DFT results

With LAK on r²SCAN geometries, we obtain for a Ga atom (bonded to 4 O; 2.99 Å from the defect) at an O vacancy holding one H (charge +1; as H on metal; the missing O was bonded to 2 Ga and 1 Zn; nearest metals Zn at 1.6 Å, Ga at 1.7 Å, Ga at 3.1 Å, Ga at 3.1 Å and Ga at 3.3 Å) in amorphous InGaZnO_x (In/Ga/Zn molar ratio 1/4/1) (remark: such values missed their lab check; a learned potential made the glass) a ⁷¹Ga C_Q of 11.3 MHz.
Calculations on a Ga atom (bonded to 5 O at 1.86 to 2.00 Å) in a-GaZnO (Ga:Zn = 5:1) (quenched sample no. 3, free of defects) with HSE06 on r²SCAN geometries (remark: such values missed their lab check; a learned potential made the glass) yield a ⁷¹Ga C_Q of 21.9 MHz.
With HSE06 on r²SCAN geometries, we obtain for a Ga atom (neighbours O at 1.83, 1.84 and 1.85 Å; H at 1.62 Å; nearest metal Ga at 3.19 Å; 1.62 Å from the defect) at an O vacancy holding one H (charge +1; as H on metal; the missing O was bonded to 2 In and 2 Ga; nearest metals Ga at 1.9 Å, In at 2.3 Å, Ga at 2.5 Å, In at 2.8 Å and Ga at 3.6 Å) in amorphous InGaZnO_x (In/Ga/Zn molar ratio 2/3/1) (remark: such values missed their lab check; a learned potential made the glass) a ⁷¹Ga C_Q of 3.1 MHz and an asymmetry η$_{Q}$ of the quadrupole coupling tensor of 0.62.
With LAK on r²SCAN geometries, we obtain for a Ga atom (bonded to 4 O; 3.23 Å from the defect) at interstitial H (charge -1; as H on metal; nearest metals In at 1.8 Å, Ga at 2.9 Å, Ga at 3.0 Å, Ga at 3.2 Å and Ga at 3.3 Å) in amorphous In-Ga oxide (In:Ga = 1:1) (remark: such values missed their lab check; a learned potential made the glass; usually not the lowest form at this charge) a ⁷¹Ga C_Q of -16.7 MHz.